Calculations on triclinic ReWCr10 (P-1, triclinic) with HISS yield a calculated Eg of 0.00 eV.
Calculations on AlInPSb (Pm) with HSE06 yield a calculated Eg of 0.82 eV.
With PBEsol, we obtain for cubic PbTi2ZrO6 (Fm-3m, cubic) (at 8 GPa) a calculated Eg of 0.00 eV.
With HSE06, we obtain for tetragonal MgPbSe2 (P4/mmm, tetragonal) a calculated Eg of 0.00 eV.
With GW (G0W0@r2SCAN), we obtain for monoclinic GeIBr2 (C2/m, monoclinic) a calculated Eg of 4.70 eV.
With r2SCAN+rVV10, we obtain for WSnSSe2Te (P3m1) a calculated Eg of 0.00 eV.
With WC, we obtain for monoclinic Y2GaAlN4 (C2/m, monoclinic) a calculated Eg of 0.99 eV.
With HSE06, we obtain for tetragonal YPd2P2 (P4/nmm, tetragonal) a calculated Eg of 0.00 eV.
With revPBE0, we obtain for monoclinic In3Al2Sb3As2 (Cm, monoclinic) (+2% biaxial strain in the (001) plane) a calculated Eg of 1.32 eV.
Calculations on Co5Ni3Pt2 (Amm2) (+2.25% shear strain between [010] and [001]) with HSEsol yield a calculated Eg of 0.00 eV.
With r2SCAN, we obtain for trigonal InCdCrBr6 (P312, trigonal) a calculated Eg of 0.98 eV.
Calculations on hexagonal La5ZnPb3 (P63/mcm, hexagonal) (-0.8% biaxial strain in the (0001) plane) with HSE06 yield a calculated Eg of 0.00 eV.